{"formula": "intermediate of the gas-phase oxidative addition Ir(EtCp) + CH4 → IrH(EtCp)(CH3)", "case": "triplet spin state, new bonds formed and old bonds not yet broken", "xc": "PW6B95-D3(BJ)//ωB97X-D3(BJ)", "remark": "not checked against measurements; strong spin-orbit coupling is left out", "H − H(separated reactants) at 298 K [kJ mol⁻¹]": -71.4}